Q: What does harmonic free energies on rev-vdW-DF2 give for an adlayer of NO on Si-terminated Mo5Si3(110) (1.01 nm² cell) (remark: not checked against measurements; rough, and ignores reactions; a lower bound, as no denser layer was counted)?
A: The θeq at 200 °C and 10 Pa NO is 10.9 per nm² and the θeq at 300 °C and 10 Pa NO is 9.9 per nm².